Relaxed structures from a DFT study of these cases:
- Cl on Si's site in TiSi2 (Fddd)
- off-center Cl on Ti's site in TiSi2 (Fddd)
- an added Cl atom in TiSi2 (Fddd)
- Cl on Si's site near Si on Ti's site in TiSi2 (Fddd)

They can include metastable forms and reference structures, such as a clean host or a free molecule. Learned potentials proposed many of the starting structures, and made any amorphous part.

A periodic cell (ClSi128Ti64), relaxed in r2SCAN:
193
Lattice="9.5576 8.2293 8.5228 -9.5576 -8.2293 8.5228 9.5576 -8.2293 -8.5228" pbc="T T T"
Si 8.368 -8.972 -6.401
Ti 8.397 -6.21 -6.4
Si 7.159 -9.569 -4.272
Ti 9.549 -8.228 -4.265
Si 7.181 -6.911 -4.253
Si 9.556 -5.438 -4.264
Ti 11.941 -4.112 -4.26
Si 4.743 -5.615 -4.178
Si 3.573 -13.061 -2.13
Ti 3.582 -10.289 -2.134
Si 5.966 -8.953 -2.143
Si 3.578 -7.515 -2.121
Si 8.36 -7.495 -2.132
Ti 5.977 -6.171 -2.119
Ti 10.745 -6.165 -2.129
Si 3.602 -4.837 -2.142
Si 8.365 -4.831 -2.141
Si 13.131 -4.83 -2.125
Si 6.004 -3.439 -2.077
Si 10.748 -3.389 -2.13
Ti 8.359 -2.052 -2.121
Ti 13.137 -2.058 -2.13
Ti 3.561 -2.05 -2.084
Si 0.021 -15.151 -0.014
Si 2.39 -13.681 -0.001
Ti 0.01 -12.347 -0.009
Ti 4.767 -12.343 -0.004
Si 2.384 -11.008 -0.002
Si 0.005 -9.568 -0.002
Si 4.758 -9.554 -0.004
Ti 2.384 -8.226 0.004
Ti 7.145 -8.213 -0.01
Si -0.004 -6.9 0.007
Si 4.77 -6.895 0.003
Si 9.541 -6.869 0.002
Si 2.387 -5.454 0.005
Si 7.162 -5.436 0.005
Si 11.939 -5.435 0.002
Ti -0.009 -4.124 0.018
Ti 4.775 -4.115 0.015
Ti 9.548 -4.106 -0.001
Ti 14.335 -4.112 -0.004
Si 7.172 -2.764 0.018
Si 11.942 -2.781 -0.001
Si 14.33 -1.353 0.001
Si 4.787 -1.327 0.014
Si 9.551 -1.345 0.005
Ti 2.393 -0.008 0.002
Ti 7.164 0.006 0.004
Ti 11.948 -0.017 0.004
Ti 16.738 -0.012 -0.013
Si 2.435 -2.744 0.087
Si 1.2 -13.073 2.127
Si -1.159 -11.609 2.134
Si 3.569 -11.622 2.126
Ti 1.198 -10.283 2.133
Ti 5.957 -10.295 2.118
Si 3.576 -8.953 2.135
Si -1.164 -8.931 2.121
Si 8.295 -8.921 2.12
Si 1.2 -7.5 2.133
Si 5.956 -7.498 2.129
Ti -1.192 -6.163 2.131
Ti 3.58 -6.169 2.135
Ti 8.35 -6.164 2.129
Si 1.197 -4.833 2.136
Si 5.97 -4.837 2.134
Si 10.742 -4.833 2.126
Si -1.202 -3.393 2.129
Si 8.352 -3.408 2.138
Si 13.136 -3.411 2.127
Ti 1.185 -2.054 2.144
Ti 5.963 -2.066 2.14
Ti 10.742 -2.081 2.134
Ti 15.53 -2.068 2.12
Si 8.335 -0.755 2.136
Si 13.136 -0.759 2.131
Si 3.578 -0.726 2.142
Si 10.727 0.612 2.124
Si 1.203 0.718 2.132
Si 5.943 0.705 2.128
Si 15.549 0.666 2.14
Ti 8.301 2.018 2.14
Ti 13.124 2.009 2.138
Ti 3.576 2.053 2.134
Si 3.597 -3.404 2.158
Si 9.56 -5.465 4.248
Si 14.325 -2.774 4.247
Ti -2.409 -12.334 4.252
Si 0.003 -11.006 4.27
Si 4.758 -11.015 4.253
Si 2.384 -9.558 4.266
Si -2.318 -9.5 4.265
Si 7.048 -9.491 4.273
Ti -4.772 -8.168 4.255
Ti 0.007 -8.213 4.267
Ti 4.767 -8.221 4.268
Si -2.384 -6.868 4.262
Si 2.387 -6.892 4.266
Si 7.166 -6.884 4.255
Si 4.776 -5.454 4.263
Si -0.005 -5.438 4.259
Ti -2.392 -4.106 4.263
Ti 2.388 -4.115 4.261
Ti 7.159 -4.122 4.269
Ti 11.94 -4.119 4.258
Si -0.012 -2.772 4.25
Si 4.784 -2.786 4.271
Si 9.547 -2.794 4.265
Si 7.151 -1.351 4.271
Si 11.936 -1.361 4.263
Si 2.381 -1.332 4.263
Ti 4.766 -0.011 4.272
Ti 9.536 -0.048 4.272
Ti 14.321 -0.013 4.254
Si 2.38 1.337 4.265
Si 7.116 1.289 4.273
Si 11.911 1.283 4.281
Si 4.751 2.766 4.279
Si 9.429 2.596 4.364
Si -4.573 -10.698 4.488
Si 1.186 -8.953 6.397
Si -3.582 -8.923 6.403
Si 5.947 -8.948 6.411
Si -5.981 -7.488 6.399
Si -1.202 -7.496 6.394
Si 3.579 -7.506 6.394
Si 8.369 -7.512 6.374
Ti -3.59 -6.165 6.394
Ti 1.178 -6.167 6.383
Ti 5.974 -6.18 6.383
Ti 10.751 -6.168 6.387
Si -1.206 -4.824 6.405
Si 3.606 -4.799 6.392
Si 8.394 -4.819 6.36
Si -3.611 -3.405 6.369
Si 1.165 -3.426 6.352
Si 5.969 -3.403 6.419
Si 10.759 -3.394 6.39
Ti 8.36 -2.06 6.395
Ti -1.199 -2.046 6.369
Ti 3.599 -2.04 6.37
Si 1.185 -0.69 6.384
Si 5.966 -0.726 6.404
Si 10.753 -0.727 6.399
Si 3.579 0.735 6.395
Si 8.354 0.719 6.4
Ti 5.964 2.055 6.4
Ti 10.748 2.059 6.406
Si 8.319 3.369 6.441
Si 5.964 4.835 6.375
Si 10.922 4.764 6.586
Si 2.192 -2.464 8.325
Si 2.457 -5.614 8.413
Si 7.262 -5.49 8.428
Si -2.463 -2.723 8.436
Si -4.788 -6.892 8.523
Si -0.02 -6.918 8.514
Si 4.812 -6.925 8.523
Si -2.403 -5.439 8.527
Ti 0.028 -4.12 8.531
Si 7.184 -2.779 8.531
Si 4.772 -1.35 8.54
Si -0.078 -1.274 8.517
Ti 7.164 -0.002 8.527
Ti 2.366 0.06 8.535
Si 4.771 1.336 8.524
Si 7.143 2.77 8.541
Si 7.172 5.449 8.502
Si 9.559 6.883 8.513
Ti 4.763 -4.115 8.595
Si 2.582 -3.854 10.045
Si -1.409 -3.475 10.441
Si 6.24 -5.024 10.51
Si 3.605 -0.681 10.631
Si 5.982 0.755 10.647
Si -3.643 -4.873 10.679
Ti 1.085 -1.988 10.691
Ti 6.034 -2.01 10.669
Si 1.169 0.759 10.668
Ti 3.575 2.062 10.655
Si 5.966 3.401 10.659
Si 0.947 -5.178 10.801
Si 4.479 -3.837 11.282
Ti 2.336 -4.106 12.748
Ti -2.368 -4.091 12.777
Cl -0.017 -2.812 12.77
Si 2.506 -1.278 12.757
Ti -0.007 -0.061 12.778
Si 2.38 1.344 12.788
Si 4.774 2.795 12.785
Ti -1.178 -2.076 14.864
Si 1.212 -0.717 14.929

A periodic cell (ClSi128Ti63), relaxed in r2SCAN:
192
Lattice="9.5576 8.2293 8.5228 -9.5576 -8.2293 8.5228 9.5576 -8.2293 -8.5228" pbc="T T T"
Si 8.358 -8.96 -6.399
Ti 8.351 -6.212 -6.415
Si 4.777 -11.006 -4.25
Si 7.166 -9.579 -4.264
Ti 4.778 -8.234 -4.259
Si 7.162 -6.918 -4.273
Si 9.568 -5.551 -4.304
Ti 7.144 -4.137 -4.286
Ti 11.921 -4.135 -4.258
Si 3.584 -13.054 -2.133
Ti 3.576 -10.293 -2.111
Si 5.978 -8.943 -2.136
Si 3.584 -7.518 -2.139
Si 8.37 -7.516 -2.14
Ti 5.985 -6.168 -2.141
Ti 10.755 -6.175 -2.133
Si 8.349 -4.866 -2.112
Si 13.143 -4.851 -2.131
Si 3.584 -4.829 -2.136
Si 5.968 -3.38 -2.131
Si 10.814 -3.384 -2.052
Ti 13.154 -2.076 -2.076
Ti 8.351 -2.038 -2.076
Si 2.417 -13.665 -0.017
Si 4.811 -9.597 -0.026
Ti 2.396 -8.197 -0.011
Ti 7.182 -8.226 -0.013
Si 4.785 -6.891 -0.012
Si 9.56 -6.896 -0.003
Si 11.945 -5.452 0.002
Si 2.383 -5.438 -0.014
Si 7.159 -5.449 0.009
Ti 4.775 -4.12 -0.001
Ti 9.554 -4.119 0.018
Ti 14.33 -4.108 -0.001
Si 2.389 -2.772 -0.005
Si 7.157 -2.795 0.015
Si 4.782 -1.34 -0.001
Si 14.348 -1.32 0.015
Ti 2.397 -0.012 -0.01
Ti 7.174 -0.007 -0.001
Ti 11.951 0.004 0.018
Si 2.321 -10.924 0.119
Si 0.068 -9.649 0.119
Si 11.961 -2.763 0.057
Si 9.543 -1.352 0.057
Si -1.334 -11.712 2.043
Si 3.724 -8.861 2.043
Si 1.211 -13.209 2.079
Si 3.662 -11.725 2.113
Ti 5.985 -10.286 2.126
Si 8.368 -8.944 2.124
Si -1.272 -8.848 2.113
Si 6 -7.483 2.108
Si 1.179 -7.365 2.079
Ti 8.372 -6.165 2.128
Ti -1.195 -6.139 2.123
Ti 3.596 -6.132 2.107
Si 1.19 -4.815 2.123
Si 5.981 -4.823 2.131
Si 10.755 -4.834 2.137
Si -1.198 -3.389 2.126
Si 3.589 -3.384 2.124
Si 8.367 -3.386 2.146
Si 13.152 -3.402 2.149
Ti 1.195 -2.057 2.126
Ti 5.977 -2.052 2.136
Ti 15.528 -2.063 2.136
Si 3.588 -0.725 2.126
Si 8.353 -0.713 2.149
Si 13.137 -0.729 2.146
Si 1.199 0.701 2.123
Si 5.978 0.722 2.128
Si 10.749 0.719 2.137
Si 15.524 0.708 2.131
Ti 3.584 2.025 2.123
Ti 8.364 2.057 2.132
Ti 13.133 2.051 2.128
Ti 10.752 -2.057 2.157
Cl 1.195 -10.287 3.2
Ti 4.803 -8.207 4.237
Si 2.379 -6.793 4.218
Si 4.785 -5.426 4.25
Si 4.748 -10.986 4.265
Si -2.358 -9.587 4.265
Si 7.182 -9.564 4.253
Ti -4.772 -8.229 4.258
Ti 0.026 -8.209 4.265
Si -2.385 -6.886 4.254
Si 7.181 -6.885 4.256
Si -0.002 -5.429 4.261
Si 9.559 -5.449 4.262
Ti -2.39 -4.116 4.257
Ti 2.39 -4.088 4.257
Ti 7.169 -4.11 4.264
Ti 11.945 -4.115 4.267
Si -0.002 -2.774 4.256
Si 4.781 -2.765 4.259
Si 9.559 -2.783 4.284
Si 2.391 -1.341 4.256
Si 7.17 -1.338 4.273
Si 11.945 -1.332 4.284
Ti -0.001 -0.027 4.257
Ti 4.78 0.002 4.257
Ti 9.56 0 4.267
Si 2.391 1.314 4.261
Si 7.17 1.335 4.261
Si 11.945 1.335 4.262
Si 4.774 2.772 4.254
Si 9.56 2.778 4.262
Si 14.324 2.771 4.256
Si -0.183 -11.411 4.546
Si 2.573 -9.162 4.546
Ti -5.974 -10.282 6.388
Si -3.585 -8.95 6.391
Si 5.979 -8.964 6.392
Si -5.974 -7.505 6.385
Si -1.196 -7.493 6.392
Si 3.598 -7.478 6.411
Si 8.363 -7.515 6.387
Ti -3.582 -6.171 6.387
Ti 1.192 -6.169 6.39
Ti 5.962 -6.176 6.382
Ti 10.754 -6.161 6.396
Si -1.193 -4.834 6.391
Si 3.577 -4.828 6.383
Si 8.363 -4.826 6.383
Si -3.579 -3.392 6.384
Si 1.193 -3.394 6.392
Si 5.969 -3.401 6.386
Si 10.773 -3.375 6.419
Ti -1.192 -2.057 6.389
Ti 3.581 -2.058 6.389
Ti 8.371 -2.051 6.412
Si 1.196 -0.721 6.392
Si 5.969 -0.723 6.384
Si 10.731 -0.74 6.419
Si 3.583 0.72 6.391
Si 8.363 0.71 6.39
Ti 10.751 2.047 6.396
Ti 5.971 2.056 6.387
Si 8.364 3.39 6.385
Si 5.975 4.835 6.391
Si 10.754 4.834 6.387
Ti 8.363 6.168 6.388
Si 1.133 -8.96 6.471
Ti 7.172 -8.224 8.522
Si -4.774 -6.904 8.513
Si 0.002 -6.892 8.525
Si 4.788 -6.895 8.532
Si 9.564 -6.906 8.509
Si -2.385 -5.454 8.52
Si 7.162 -5.453 8.511
Si 2.387 -5.448 8.519
Ti -4.77 -4.109 8.508
Ti 0 -4.116 8.521
Ti 4.765 -4.118 8.51
Ti 9.551 -4.147 8.512
Si -2.377 -2.781 8.521
Si 2.386 -2.777 8.521
Si 7.136 -2.747 8.497
Si 0.003 -1.337 8.521
Si 4.766 -1.333 8.521
Ti 2.39 0.001 8.521
Ti 7.159 -0.006 8.508
Si 4.774 1.339 8.52
Si 9.53 1.321 8.506
Si 7.164 2.789 8.513
Ti 9.55 4.127 8.513
Si 7.165 5.455 8.521
Si 9.558 6.887 8.518
Si 5.947 -4.861 10.631
Si -3.583 -4.846 10.646
Si 3.579 -3.4 10.647
Ti 5.962 -2.058 10.649
Si 5.972 0.731 10.646
Si 1.192 -4.836 10.651
Si -1.192 -3.396 10.653
Ti 1.195 -2.057 10.651
Si 3.581 -0.719 10.653
Si 1.198 0.722 10.651
Ti 3.583 2.057 10.655
Si 5.969 3.392 10.651
Ti -2.396 -4.115 12.781
Ti 2.389 -4.116 12.78
Si 0 -2.78 12.781
Si 4.765 -2.78 12.776
Si 2.389 -1.335 12.781
Ti 0 0.002 12.78
Si 2.387 1.337 12.785
Si 4.777 2.78 12.784
Si 1.193 -0.72 14.91

A periodic cell (ClSi128Ti63), relaxed in r2SCAN:
192
Lattice="9.5576 8.2293 8.5228 -9.5576 -8.2293 8.5228 9.5576 -8.2293 -8.5228" pbc="T T T"
Si 8.364 -8.944 -6.395
Ti 8.37 -6.18 -6.4
Si 4.78 -11.006 -4.251
Si 7.179 -9.567 -4.268
Ti 4.773 -8.224 -4.252
Si 7.167 -6.89 -4.267
Si 4.78 -5.446 -4.258
Si 9.552 -5.438 -4.272
Ti 11.928 -4.117 -4.247
Si 3.603 -13.13 -2.164
Si 6.005 -8.939 -2.161
Ti 3.565 -10.32 -2.1
Si 3.566 -7.523 -2.11
Si 8.371 -7.498 -2.14
Ti 5.97 -6.176 -2.129
Ti 10.754 -6.151 -2.142
Si 3.578 -4.846 -2.132
Si 8.361 -4.831 -2.13
Si 13.143 -4.828 -2.126
Si 5.974 -3.394 -2.133
Si 10.751 -3.365 -2.11
Ti 3.583 -2.061 -2.13
Ti 13.134 -2.057 -2.101
Cl 2.452 -11.034 -0.06
Si 2.406 -13.835 -0.014
Ti 0.042 -12.351 -0.036
Ti 4.734 -12.314 0.004
Si 4.902 -9.502 -0.03
Ti 2.36 -8.315 0.048
Ti 7.175 -8.215 -0.01
Si 4.767 -6.882 0.007
Si 9.561 -6.891 -0.006
Si 2.383 -5.448 -0.001
Si 7.163 -5.444 -0.002
Si 11.942 -5.448 0
Ti 4.773 -4.121 -0.003
Ti 9.552 -4.117 0.006
Ti 14.334 -4.112 0.003
Si 2.389 -2.784 0.001
Si 7.16 -2.78 -0.009
Si 11.948 -2.785 0.013
Si 4.78 -1.349 0.005
Si 9.551 -1.334 0.007
Si 14.34 -1.328 0.012
Ti 2.393 -0.04 -0.003
Ti 7.17 -0.002 -0.003
Ti 11.948 0.001 0.012
Ti 16.727 0.003 0.002
Si 1.207 -13.179 2.119
Si -1.263 -11.709 2.072
Ti 5.966 -10.3 2.142
Si 8.364 -8.95 2.121
Si 3.692 -8.901 2.125
Si 5.975 -7.501 2.134
Si 1.196 -7.276 2.146
Ti 3.573 -6.168 2.139
Ti 8.356 -6.175 2.127
Ti -1.194 -6.14 2.133
Si 1.197 -4.779 2.135
Si 5.964 -4.841 2.131
Si 10.745 -4.831 2.128
Si -1.197 -3.384 2.134
Si 3.588 -3.395 2.132
Si 8.342 -3.407 2.112
Si 13.145 -3.383 2.129
Ti 5.977 -2.062 2.13
Ti 10.755 -2.052 2.122
Ti 15.528 -2.053 2.139
Ti 1.197 -2.044 2.131
Si 3.591 -0.726 2.136
Si 8.361 -0.725 2.127
Si 13.145 -0.72 2.14
Si 1.197 0.733 2.122
Si 5.983 0.711 2.135
Si 10.755 0.725 2.136
Si 15.528 0.722 2.137
Ti 3.587 2.042 2.122
Ti 8.365 2.053 2.13
Ti 13.143 2.057 2.137
Si -1.381 -8.812 2.21
Si 3.889 -11.834 2.369
Si 0.993 -9.83 2.351
Ti -2.373 -12.325 4.247
Ti 0.015 -8.226 4.241
Ti 11.957 -4.123 4.238
Si 9.499 -2.739 4.189
Si -0.016 -11.071 4.293
Si -2.423 -9.579 4.301
Si 7.186 -9.558 4.26
Si 2.436 -9.524 4.315
Ti -4.782 -8.225 4.267
Ti 4.769 -8.235 4.269
Ti 9.554 -8.229 4.255
Si -2.392 -6.878 4.259
Si 2.406 -6.877 4.289
Si 7.161 -6.895 4.26
Si 9.549 -5.453 4.255
Si -4.765 -5.448 4.254
Si 0.006 -5.434 4.271
Si 4.776 -5.438 4.267
Ti -2.387 -4.109 4.266
Ti 2.393 -4.098 4.271
Ti 7.158 -4.116 4.256
Si 0.003 -2.768 4.263
Si 4.775 -2.772 4.261
Si 2.391 -1.335 4.266
Si 7.162 -1.331 4.264
Si 11.949 -1.339 4.262
Ti 0.002 -0.003 4.258
Ti 4.78 0.006 4.265
Ti 9.558 -0.002 4.26
Si 2.389 1.329 4.264
Si 7.178 1.323 4.265
Si 11.948 1.334 4.269
Si 4.777 2.766 4.259
Si 9.563 2.777 4.263
Ti 7.176 4.107 4.268
Ti 11.95 4.114 4.261
Si 4.848 -10.94 4.365
Si 10.601 -3.444 6.192
Ti -1.19 -10.278 6.397
Si 1.187 -8.956 6.406
Si 5.975 -8.956 6.403
Si -3.596 -8.945 6.402
Si -5.978 -7.512 6.397
Si -1.189 -7.507 6.386
Si 3.582 -7.51 6.409
Si 8.359 -7.521 6.384
Ti -3.582 -6.179 6.389
Ti 1.194 -6.17 6.397
Ti 5.968 -6.174 6.396
Ti 10.745 -6.151 6.393
Si 8.327 -4.864 6.398
Si -1.187 -4.831 6.388
Si 3.577 -4.835 6.398
Si -3.587 -3.397 6.405
Si 1.194 -3.389 6.398
Si 5.961 -3.399 6.384
Ti -1.196 -2.055 6.391
Ti 3.584 -2.057 6.395
Ti 8.37 -2.072 6.393
Si 1.195 -0.713 6.391
Si 5.971 -0.729 6.396
Si 10.732 -0.747 6.378
Si 3.582 0.721 6.391
Si 8.364 0.715 6.39
Ti 10.751 2.045 6.401
Ti 5.976 2.058 6.387
Si 8.374 3.386 6.39
Si 5.998 4.813 6.421
Si 10.752 4.828 6.392
Ti 8.361 6.163 6.395
Si -4.761 -6.918 8.522
Si 0.005 -6.897 8.525
Si 4.778 -6.896 8.531
Si 9.549 -6.917 8.509
Si -2.365 -5.464 8.499
Si 7.156 -5.462 8.53
Si 2.39 -5.449 8.527
Ti -0.001 -4.114 8.527
Ti 4.776 -4.12 8.521
Si -2.371 -2.787 8.533
Si 2.39 -2.777 8.525
Si 7.146 -2.776 8.504
Si 0.004 -1.331 8.519
Si 4.767 -1.334 8.533
Ti 2.391 0.003 8.524
Ti 7.168 -0.004 8.531
Si 4.771 1.339 8.517
Si 9.548 1.318 8.521
Si 7.164 2.788 8.52
Ti 9.554 4.12 8.522
Si 7.172 5.462 8.536
Si 9.554 6.888 8.52
Si 9.459 -1.272 8.567
Si -3.518 -4.892 10.619
Si 1.198 -4.837 10.654
Si 5.968 -4.842 10.654
Si -1.185 -3.395 10.662
Si 3.583 -3.398 10.651
Ti 1.194 -2.056 10.654
Ti 5.987 -2.057 10.657
Si 3.579 -0.714 10.658
Si 1.191 0.725 10.65
Si 5.938 0.759 10.651
Ti 3.579 2.066 10.654
Si 5.976 3.405 10.651
Si 0.004 -2.78 12.787
Si 4.768 -2.782 12.779
Si 2.39 -1.336 12.783
Si 2.384 1.33 12.781
Si 1.189 -0.722 14.909
